Compound; Case; Method; Remark; Result
amorphous In-Zn oxide (In:Zn = 1:2); "Zn atom (bonded to 4 O; 3.84 Å from the defect) at an O vacancy (charge +2; the missing O was bonded to 3 In and 2 Zn; nearest metals Zn at 2.2 Å, In at 2.4 Å, In at 2.4 Å, Zn at 2.4 Å and In at 2.6 Å)"; LAK on r2SCAN geometries; "such values missed their lab check; a learned potential made the glass"; ⁶⁷Zn NMR quadrupolar coupling parameter C_Q 32.0 MHz
melt-quenched amorphous InGaZnO4 (quench rate 3 K/ps); "Zn atom (bonded to 5 O; to 4 O without the defect; 2.59 Å from the defect) at interstitial H (charge -1; as a hydroxyl; nearest metals Ga at 2.4 Å, Zn at 2.6 Å, Ga at 2.6 Å, In at 2.7 Å and In at 2.9 Å)"; HSE06 on r2SCAN geometries; "such values missed their lab check; a learned potential made the glass; metals trap two of the electrons, and in HSE06 such forms are almost never as stable as charge +1; includes a lasting rearrangement of the glass"; ⁶⁷Zn NMR quadrupolar coupling parameter C_Q 25.5 MHz
a-InGaZnO (In:Ga:Zn = 2:2:1); "Zn atom (bonded to 5 O; 3.69 Å from the defect) at interstitial H (charge -1; as H on metal; nearest metals Ga at 1.8 Å, Zn at 1.9 Å, In at 2.0 Å, Ga at 3.3 Å and Zn at 3.7 Å)"; DFT-r2SCAN; "such values missed their lab check; a learned potential made the glass; usually not the lowest form at this charge"; "⁶⁷Zn NMR quadrupolar coupling parameter C_Q 8.7 MHz; η (EFG) 0.73"
a-InGaZnO (In:Ga:Zn = 1:1:4); "Zn atom (with a share of the trapped electrons; neighbours O at 2.03, 2.03 and 2.04 Å; nearest metal Zn at 2.67 Å; 1.66 Å from the defect) at an O vacancy holding one H (charge -1; as H on metal; the missing O was bonded to 1 Ga and 2 Zn; nearest metals Zn at 1.6 Å, Zn at 1.7 Å, Zn at 2.1 Å, Zn at 2.2 Å and Zn at 3.3 Å)"; HSE06 on r2SCAN geometries; "such values missed their lab check; a learned potential made the glass; it may ionize in a larger cell; metals trap two of the electrons, and in HSE06 such forms are almost never as stable as charge +1; includes a lasting rearrangement of the glass"; "⁶⁷Zn NMR quadrupolar coupling parameter C_Q 19.2 MHz; η (EFG) 0.14"
amorphous oxide of In and Zn in the atomic ratio 1:5; Zn atom (bonded to 4 O at 1.92 to 2.13 Å) (the higher in coupling of 2 such), quenched, defect-free, sample ID 2; HSE06 on r2SCAN geometries; "such values missed their lab check; a learned potential made the glass"; ⁶⁷Zn NMR quadrupolar coupling parameter C_Q 29.1 MHz
a-InGaZnO (In:Ga:Zn = 4:2:3); "Zn atom (bonded to 5 O; to 4 O without the defect; 2.02 Å from the defect) at an O vacancy (charge +2; the missing O was bonded to 2 In and 1 Zn; nearest metals Zn at 2.0 Å, In at 2.4 Å, In at 2.6 Å, In at 3.1 Å and Zn at 3.1 Å)"; DFT-r2SCAN; "such values missed their lab check; a learned potential made the glass"; "⁶⁷Zn NMR quadrupolar coupling parameter C_Q 23.5 MHz; η (EFG) 0.36"
a-InGaZnO (In:Ga:Zn = 5:1:3); "Zn atom (bonded to 4 O; 3.51 Å from the defect) at an O vacancy holding one H (charge -1; as H on metal; the missing O was bonded to 2 In, 1 Ga and 1 Zn; nearest metals In at 1.8 Å, In at 1.9 Å, In at 2.7 Å, In at 3.3 Å and Ga at 3.6 Å)"; DFT-r2SCAN; "such values missed their lab check; a learned potential made the glass; it may ionize in a larger cell; metals trap two of the electrons, and in HSE06 such forms are almost never as stable as charge +1"; "⁶⁷Zn NMR quadrupolar coupling parameter C_Q 11.7 MHz; η (EFG) 0.88"
amorphous In-Ga-Zn oxide (In:Ga:Zn = 1:1:2); Zn atom (bonded to 4 O at 1.88 to 2.04 Å), defect-free, quenched sample 3; HSE06 on r2SCAN geometries; "such values missed their lab check; a learned potential made the glass"; ⁶⁷Zn NMR quadrupolar coupling parameter C_Q 23.1 MHz
a-InGaZnO (In:Ga:Zn = 1:3:2); "Zn atom (bonded to 4 O; 2.55 Å from the defect) at interstitial H (charge +1; as a hydroxyl; nearest metals Zn at 2.4 Å, Zn at 2.5 Å, In at 2.6 Å, Ga at 2.6 Å and In at 2.7 Å)"; LAK on r2SCAN geometries; "such values missed their lab check; a learned potential made the glass"; ⁶⁷Zn NMR quadrupolar coupling parameter C_Q -10.3 MHz
a-InGaZnO (In:Ga:Zn = 1:3:6); Zn atom (bonded to 4 O at 1.95 to 2.05 Å), quenched, defect-free, sample ID 2; DFT-r2SCAN; "such values missed their lab check; a learned potential made the glass; the sign means little, as η is near 1"; "⁶⁷Zn NMR quadrupolar coupling parameter C_Q -6.9 MHz; η (EFG) 0.99"
a-InGaZnO (In:Ga:Zn = 2:1:1); "Zn atom (bonded to 4 O; 3.08 Å from the defect) at an O vacancy holding one H (charge +1; as H on metal; the missing O was bonded to 1 In and 2 Ga; nearest metals In at 1.9 Å, Ga at 2.4 Å, Ga at 2.7 Å, Zn at 3.2 Å and Zn at 3.3 Å)"; HSE06 on r2SCAN geometries; "such values missed their lab check; a learned potential made the glass"; ⁶⁷Zn NMR quadrupolar coupling parameter C_Q 34.5 MHz
amorphous oxide of In and Zn in the atomic ratio 1:3; "Zn atom (bonded to 4 O; 3.83 Å from the defect) at an O vacancy (charge +2; the missing O was bonded to 2 In and 1 Zn; nearest metals In at 2.3 Å, Zn at 2.3 Å, In at 2.7 Å, Zn at 2.8 Å and Zn at 2.9 Å)"; HSE06 on r2SCAN geometries; "such values missed their lab check; a learned potential made the glass; the sign means little, as η is near 1"; ⁶⁷Zn NMR quadrupolar coupling parameter C_Q 18.9 MHz
amorphous oxide of Ga and Zn in the atomic ratio 1:2; "Zn atom (with a share of the trapped electrons; neighbours O at 2.05, 2.14 and 2.14 Å; nearest metal Ga at 2.46 Å; 2.31 Å from the defect) at interstitial H (charge -1; as a hydroxyl; nearest metals Ga at 2.3 Å, Zn at 2.3 Å, Zn at 2.4 Å, Zn at 2.6 Å and Zn at 2.7 Å)"; DFT-r2SCAN; "such values missed their lab check; a learned potential made the glass; metals trap two of the electrons, and in HSE06 such forms are almost never as stable as charge +1; includes a lasting rearrangement of the glass"; "⁶⁷Zn NMR quadrupolar coupling parameter C_Q -25.7 MHz; η (EFG) 0.57"
a-InGaZnO (In:Ga:Zn = 10:1:1); "Zn atom (bonded to 4 O; 3.39 Å from the defect) at an O vacancy (charge 0; the missing O was bonded to 4 In; nearest metals In at 2.0 Å, In at 2.0 Å, In at 2.5 Å, In at 3.0 Å and Zn at 3.4 Å)"; LAK on r2SCAN geometries; "such values missed their lab check; a learned potential made the glass; it may ionize in a larger cell; the sign means little, as η is near 1"; ⁶⁷Zn NMR quadrupolar coupling parameter C_Q 14.7 MHz
amorphous Ga-Zn oxide (Ga:Zn = 1:5); "Zn atom (bonded to 4 O; 3.56 Å from the defect) at an O vacancy holding one H (charge -1; as H on metal; the missing O was bonded to 4 Zn; nearest metals Zn at 1.8 Å, Zn at 1.8 Å, Zn at 2.2 Å, Zn at 2.7 Å and Zn at 3.3 Å)"; LAK on r2SCAN geometries; "such values missed their lab check; a learned potential made the glass; metals trap two of the electrons, and in HSE06 such forms are almost never as stable as charge +1"; ⁶⁷Zn NMR quadrupolar coupling parameter C_Q 36.0 MHz
a-InGaZnO (In:Ga:Zn = 5:1:6); "Zn atom (bonded to 4 O; 3.43 Å from the defect) at an O vacancy holding two H (charge +2; as one H on metal and a hydroxyl; the missing O was bonded to 2 In and 1 Ga; nearest metals Ga at 1.7 Å, In at 2.1 Å, Zn at 3.2 Å, In at 3.3 Å and Zn at 3.4 Å)"; DFT-r2SCAN; "such values missed their lab check; a learned potential made the glass"; "⁶⁷Zn NMR quadrupolar coupling parameter C_Q -18.1 MHz; η (EFG) 0.73"
a-InGaZnO (In:Ga:Zn = 3:1:1); Zn atom (bonded to 4 O at 1.95 to 2.09 Å), quenched, defect-free, sample ID 4; r2SCAN with semicore states; "such values missed their lab check; a learned potential made the glass"; ⁶⁷Zn NMR quadrupolar coupling parameter C_Q 21.0 MHz
amorphous oxide of In and Zn in the atomic ratio 1:1; "Zn atom (bonded to 4 O; 3.73 Å from the defect) at interstitial H (charge -1; as a hydroxyl; nearest metals Zn at 2.5 Å, Zn at 2.6 Å, Zn at 2.7 Å, In at 2.8 Å and Zn at 3.0 Å)"; HSE06 on r2SCAN geometries; "such values missed their lab check; a learned potential made the glass; it may ionize in a larger cell; metals trap two of the electrons, and in HSE06 such forms are almost never as stable as charge +1; includes a lasting rearrangement of the glass"; ⁶⁷Zn NMR quadrupolar coupling parameter C_Q 26.1 MHz
a-InGaZnO (In:Ga:Zn = 1:2:1); "Zn atom (bonded to 4 O; 3.40 Å from the defect) at an O vacancy (charge 0; the missing O was bonded to 1 In, 1 Ga and 1 Zn; nearest metals Ga at 1.6 Å, Zn at 1.8 Å, In at 2.0 Å, Zn at 3.4 Å and Ga at 3.5 Å)"; LAK on r2SCAN geometries; "such values missed their lab check; a learned potential made the glass"; ⁶⁷Zn NMR quadrupolar coupling parameter C_Q 16.5 MHz
amorphous In-Zn oxide (In:Zn = 2:1); Zn atom (bonded to 4 O at 1.88 to 2.08 Å), defect-free, quenched sample 2; r2SCAN with semicore states; "such values missed their lab check; a learned potential made the glass"; ⁶⁷Zn NMR quadrupolar coupling parameter C_Q 32.3 MHz
amorphous Ga-Zn oxide (Ga:Zn = 5:1); Zn atom (bonded to 4 O at 1.92 to 2.05 Å), defect-free, quenched sample 2; HSE06 on r2SCAN geometries; "such values missed their lab check; a learned potential made the glass"; ⁶⁷Zn NMR quadrupolar coupling parameter C_Q 44.2 MHz